MgLi2SiSe4 [Pmn21]; DFT (r2SCAN); electron density of states mass 0.73 m_e; effective density of conduction states at 300 K 1.6e+19 per cm³; distance to the next conduction band 0.07 eV; hole mass 1.4 m_e; hole density of states mass 3.4 m_e; effective density of valence states at 300 K 1.6e+20 per cm³
In2Ni3Ti2 [R-3m]; DFT (r2SCAN); electrons per atom (filled shells, Ti 3d) 2.9; band centre from the Fermi level (filled shells, Ti 3d) -2.43 eV; electrons per atom (filled shells, Ni 3d) 8.8; band centre from the Fermi level (filled shells, Ni 3d) -2.73 eV; electrons per atom (filled shells, In 5s) 1.1; band centre from the Fermi level (filled shells, In 5s) -6.62 eV
O1-CoO2 [P-3m1]; r2SCAN with spin–orbit coupling; orbital moments (spins along [0.50 1 −0.22], Co) 0.070 μB; orbital moments (spins along [0.50 1 −0.22], O) 0.003 μB; orbital moments (spins along [0.35 0.70 1], Co) 0.009 μB; orbital moments (spins along [0.35 0.70 1], O) 0.001 μB
Sc4NiRh2Pt [R-3m]; DFT (r2SCAN); states at the Fermi level 0.47 per eV per atom
FeZr2Si [Amm2]; DFT (r2SCAN); mean Bader charge (Zr) 1.36 e; mean Bader charge (Fe) -1.14 e; mean Bader charge (Si) -1.59 e
RbSrB3H12 [Pna21]; DFT (r2SCAN); electron mass (along c) 0.67 m_e; electron mass (along b) 1.1 m_e; electron mass (along a) 1.2 m_e
Al3AuPt2Zr3 [P-62m]; DFT (r2SCAN); volume 18.0 Å³/atom
Ir6La4O19 [I23]; DFT (r2SCAN); other spins edge below the valence band top 0.05 eV; other spins edge above the conduction band bottom 0.01 eV
MgNiZn [Imma]; DFT (r2SCAN); interband ε2 (0.5 eV) 83; interband ε2 (0.75 eV) 43; interband ε2 (1 eV) 22; interband ε2 (1.25 eV) 17; interband ε2 (1.5 eV) 14; interband ε2 (2 eV) 15
BaNiPu2S4 [Cmcm]; DFT (r2SCAN); quadrupole coupling size (Ni) 8.05 MHz; highest NQR line (Ni) 4.61 MHz
HgC3NH4Cl2 [P-1]; r2SCAN+rVV10; elastic constant (C44) 11.5 GPa; elastic constant (C55) 4.1 GPa; elastic constant (C66) 5.3 GPa; elastic constant (C14) 0.3 GPa; elastic constant (C15) -0.3 GPa; elastic constant (C16) 0.4 GPa
Zn11PtMg [C2/m]; DFT (r2SCAN); interband ε2 (3 eV) 12; interband ε2 (5 eV) 3.8